HSE06 hybrid DFT gives Sb_Cr in bcc elemental chromium (substituted fraction x = 1/32) an energy of substitution of 0.92 eV.
HSE06 hybrid DFT gives Zr_Ta in MoNb2TaC2 (P3m1, #156) (substituted fraction x = 1/4) an energy of substitution of 0.16 eV.
SCAN+rVV10 gives Li_Sn in rock-salt tin(II) selenide (substituted fraction x = 1/16) (remark: doubtful: it includes the strain energy of another functional's geometry) an energy of substitution of -1.67 eV.
TM gives Hf substituting for Ti in TiSiC2 (Pmc21) (1 in 8) an energy of substitution of 0.00 eV.
PET-MAD-S 1.6 (machine-learned potential) predicts that Ga_Li in Mg2BaLi2Si2 (R-3m, #166) (substituted fraction x = 1/14) has an energy of substitution of 0.32 eV.
DFT (PBEsol) gives Se_As (site 7 of 8) in GaIn2BAs4 (Pm, #6) (substituted fraction x = 1/16) (remark: doubtful) an energy of substitution of -0.23 eV.
r2SCAN meta-GGA predicts that In_Al in Al2SrSe4 (Cccm, #66) (substituted fraction x = 1/16) has an energy of substitution of 1.10 eV.
r2SCAN meta-GGA predicts that Zn_Fe in Ga2Co3Fe (P4/mmm, #123) (substituted fraction x = 1/4) (remark: doubtful: the cells may be in different spin or electronic states, so their differences needn't come from the stated change) has an energy of substitution of 0.74 eV.
PET-OMAD-S (machine-learned potential) gives Zn_Cd (site 1 of 2) in Hg2CdTe3 (Pm, #6) (substituted fraction x = 1/4) an energy of substitution of 0.02 eV.
PET-OMat-S (machine-learned potential) predicts that Pd substituting for Pt (4-fold site) in Ba2Pt3AuGa4 (P-4m2) (1 in 12) has an energy of substitution of 0.12 eV.
revTPSS predicts that Si_Sb in Ni2ScSb (Fm-3m, #225) (substituted fraction x = 1/8) (remark: doubtful: it includes the strain energy of another functional's geometry) has an energy of substitution of -0.35 eV.
r²SCAN+SOC predicts that Mg substituting for In in ScZr9In2 (P4/mmm) (1 in 8) (remark: doubtful: it includes the strain energy of another functional's geometry) has an energy of substitution of 1.28 eV.